{"formula": "adsorbed PH3 on the hydroxylated (-111) surface of monoclinic ZrO2, with 4.5 bridging OH groups per nm²", "case": "molecular adsorbate, areal density 0.75 nm⁻²", "xc": "r2SCAN+rVV10", "shortest bond from adsorbate P to surface Zr [Å]": 2.95, "largest change in P-H bond length on adsorption [Å]": -0.009}